Calculated properties

r²SCAN run on LaPd4Cu (Cmmm) finished: shear modulus = 44.8 GPa, modulus of elasticity in tension = 121 GPa, lateral contraction ratio ν = 0.35, mass per unit volume = 9.78 g/cm³, bulk modulus −V(∂P/∂V) = 134 GPa, A_U = 0.30
r²SCAN run on Zr6NiSn2H10 (P-62c) finished: shear modulus = 56.1 GPa, modulus of elasticity in tension = 147 GPa, lateral contraction ratio ν = 0.31, mass per unit volume = 6.75 g/cm³, bulk modulus −V(∂P/∂V) = 128 GPa, A_U = 0.02
r²SCAN run on TaRhGa2 (P4/mmm) finished: shear modulus = 75.8 GPa, modulus of elasticity in tension = 201 GPa, lateral contraction ratio ν = 0.32, mass per unit volume = 11.8 g/cm³, bulk modulus −V(∂P/∂V) = 190 GPa, A_U = 0.87
r²SCAN+rVV10 run on AgSb2Te3 (Immm) finished: shear modulus = 19.1 GPa, modulus of elasticity in tension = 51.4 GPa, lateral contraction ratio ν = 0.34, mass per unit volume = 7.05 g/cm³, bulk modulus −V(∂P/∂V) = 55.0 GPa, A_U = 2.7
r²SCAN run on Cr4V3W (P4/mmm) finished: shear modulus = 79.6 GPa, modulus of elasticity in tension = 207 GPa, lateral contraction ratio ν = 0.30, mass per unit volume = 8.77 g/cm³, bulk modulus −V(∂P/∂V) = 170 GPa, A_U = 0.97
r²SCAN+rVV10 run on As2SeTe2 (R-3m) finished: shear modulus = 23.1 GPa, modulus of elasticity in tension = 57.0 GPa, lateral contraction ratio ν = 0.23, mass per unit volume = 6.03 g/cm³, bulk modulus −V(∂P/∂V) = 31.0 GPa, A_U = 2.4
r²SCAN+rVV10 run on Na2CaP2S6·8H2O (C2/c) finished: shear modulus = 11.7 GPa, modulus of elasticity in tension = 30.9 GPa, lateral contraction ratio ν = 0.32, mass per unit volume = 1.90 g/cm³, bulk modulus −V(∂P/∂V) = 28.6 GPa, A_U = 1.9
r²SCAN run on BaCuIr2 (R3m) finished: shear modulus = 37.3 GPa, modulus of elasticity in tension = 99.1 GPa, lateral contraction ratio ν = 0.33, mass per unit volume = 10.6 g/cm³, bulk modulus −V(∂P/∂V) = 87.1 GPa, A_U = 9.6
r²SCAN run on Hf5In4Rh2 (Pbam) finished: shear modulus = 63.3 GPa, modulus of elasticity in tension = 163 GPa, lateral contraction ratio ν = 0.28, mass per unit volume = 11.7 g/cm³, bulk modulus −V(∂P/∂V) = 125 GPa, A_U = 0.15
r²SCAN run on Hf4Ru5Al (P4/mmm) finished: shear modulus = 108 GPa, modulus of elasticity in tension = 277 GPa, lateral contraction ratio ν = 0.28, mass per unit volume = 12.8 g/cm³, bulk modulus −V(∂P/∂V) = 211 GPa, A_U = 0.34
r²SCAN run on Hf6In2Ru (P-62m) finished: shear modulus = 47.6 GPa, modulus of elasticity in tension = 126 GPa, lateral contraction ratio ν = 0.32, mass per unit volume = 12.2 g/cm³, bulk modulus −V(∂P/∂V) = 117 GPa, A_U = 0.82
r²SCAN+rVV10 run on calcium hypophosphite (Ca(H2PO2)2) (C2/c) finished: shear modulus = 9.2 GPa, modulus of elasticity in tension = 24.2 GPa, lateral contraction ratio ν = 0.31, mass per unit volume = 2.10 g/cm³, bulk modulus −V(∂P/∂V) = 19.7 GPa, A_U = 1.8; vs lab value: density 2.02 g/cm³ (monoclinic)
r²SCAN run on GeY2Zn5 (Cmcm) finished: shear modulus = 58.1 GPa, modulus of elasticity in tension = 143 GPa, lateral contraction ratio ν = 0.23, mass per unit volume = 6.55 g/cm³, bulk modulus −V(∂P/∂V) = 87.9 GPa, A_U = 0.21
r²SCAN run on LaS3Tm (P21/m) finished: shear modulus = 38.7 GPa, modulus of elasticity in tension = 100 GPa, lateral contraction ratio ν = 0.29, mass per unit volume = 5.74 g/cm³, bulk modulus −V(∂P/∂V) = 80.0 GPa, A_U = 0.18
r²SCAN run on Mg4Zr3 (I4/mmm) finished: shear modulus = 33.5 GPa, modulus of elasticity in tension = 84.8 GPa, lateral contraction ratio ν = 0.26, mass per unit volume = 3.90 g/cm³, bulk modulus −V(∂P/∂V) = 59.4 GPa, A_U = 2.5
r²SCAN run on HfN3Ti2 (Immm) finished: shear modulus = 179 GPa, modulus of elasticity in tension = 442 GPa, lateral contraction ratio ν = 0.24, mass per unit volume = 8.51 g/cm³, bulk modulus −V(∂P/∂V) = 280 GPa, A_U = 0.16
r²SCAN run on CLuRh3 (Pm-3m) finished: shear modulus = 90.5 GPa, modulus of elasticity in tension = 239 GPa, lateral contraction ratio ν = 0.32, mass per unit volume = 11.8 g/cm³, bulk modulus −V(∂P/∂V) = 224 GPa, A_U = 0.01
r²SCAN run on Nb5Ru2V (I4/mmm) finished: shear modulus = 81.9 GPa, modulus of elasticity in tension = 219 GPa, lateral contraction ratio ν = 0.33, mass per unit volume = 9.21 g/cm³, bulk modulus −V(∂P/∂V) = 219 GPa, A_U = 0.73
r²SCAN run on AlNZr3 (Cmcm) finished: shear modulus = 97.3 GPa, modulus of elasticity in tension = 239 GPa, lateral contraction ratio ν = 0.23, mass per unit volume = 5.97 g/cm³, bulk modulus −V(∂P/∂V) = 145 GPa, A_U = 0.20
r²SCAN run on GaSiTa4 (P4/mcc) finished: shear modulus = 128 GPa, modulus of elasticity in tension = 320 GPa, lateral contraction ratio ν = 0.25, mass per unit volume = 13.9 g/cm³, bulk modulus −V(∂P/∂V) = 214 GPa, A_U = 0.22
r²SCAN run on Al3La3Si (Imm2) finished: shear modulus = 37.6 GPa, modulus of elasticity in tension = 92.1 GPa, lateral contraction ratio ν = 0.23, mass per unit volume = 4.61 g/cm³, bulk modulus −V(∂P/∂V) = 55.2 GPa, A_U = 0.28
r²SCAN run on GeMnV6 (Pm-3) finished: shear modulus = 102 GPa, modulus of elasticity in tension = 254 GPa, lateral contraction ratio ν = 0.25, mass per unit volume = 6.87 g/cm³, bulk modulus −V(∂P/∂V) = 166 GPa, A_U = 0.04
r²SCAN+rVV10 run on C5H4AgF3N2O3S (C2/c) finished: shear modulus = 6.6 GPa, modulus of elasticity in tension = 17.2 GPa, lateral contraction ratio ν = 0.31, mass per unit volume = 2.57 g/cm³, bulk modulus −V(∂P/∂V) = 14.1 GPa, A_U = 1.1
r²SCAN run on Bi2Pd6SbSr3 (P-3m1) finished: shear modulus = 18.2 GPa, modulus of elasticity in tension = 48.5 GPa, lateral contraction ratio ν = 0.33, mass per unit volume = 8.30 g/cm³, bulk modulus −V(∂P/∂V) = 43.1 GPa, A_U = 1.5
r²SCAN run on BiGa2O8Ru (Cmmm) finished: shear modulus = 91.6 GPa, modulus of elasticity in tension = 239 GPa, lateral contraction ratio ν = 0.30, mass per unit volume = 7.26 g/cm³, bulk modulus −V(∂P/∂V) = 200 GPa, A_U = 1.4
r²SCAN run on Ag2Ga3Mg2 (C2/m) finished: shear modulus = 20.2 GPa, modulus of elasticity in tension = 55.3 GPa, lateral contraction ratio ν = 0.37, mass per unit volume = 6.10 g/cm³, bulk modulus −V(∂P/∂V) = 70.0 GPa, A_U = 2.3
r²SCAN run on Y6AuSe3S2 (C2/m) finished: shear modulus = 45.7 GPa, modulus of elasticity in tension = 114 GPa, lateral contraction ratio ν = 0.25, mass per unit volume = 6.07 g/cm³, bulk modulus −V(∂P/∂V) = 77.1 GPa, A_U = 0.98
r²SCAN run on brannerite-type CdV2O6 (C2/m) finished: shear modulus = 44.6 GPa, modulus of elasticity in tension = 114 GPa, lateral contraction ratio ν = 0.27, mass per unit volume = 4.80 g/cm³, bulk modulus −V(∂P/∂V) = 70.0 GPa, A_U = 1.4; vs lab value: density 4280 kg/m³, or 4.28 g/cm³
r²SCAN run on CuIrMg4 (I422) finished: shear modulus = 39.8 GPa, modulus of elasticity in tension = 101 GPa, lateral contraction ratio ν = 0.27, mass per unit volume = 5.44 g/cm³, bulk modulus −V(∂P/∂V) = 73.1 GPa, A_U = 0.73
r²SCAN+rVV10 run on Sc6Te8Y (Fm-3m) finished: shear modulus = 38.0 GPa, modulus of elasticity in tension = 94.4 GPa, lateral contraction ratio ν = 0.24, mass per unit volume = 5.69 g/cm³, bulk modulus −V(∂P/∂V) = 61.0 GPa, A_U = 0.98
r²SCAN run on Ga2MgSrZn2 (P-3m1) finished: shear modulus = 35.6 GPa, modulus of elasticity in tension = 88.0 GPa, lateral contraction ratio ν = 0.23, mass per unit volume = 5.13 g/cm³, bulk modulus −V(∂P/∂V) = 53.7 GPa, A_U = 0.78
r²SCAN run on Sr2InGa4Al3 (P-4m2) finished: shear modulus = 30.2 GPa, modulus of elasticity in tension = 77.0 GPa, lateral contraction ratio ν = 0.27, mass per unit volume = 4.87 g/cm³, bulk modulus −V(∂P/∂V) = 56.3 GPa, A_U = 0.36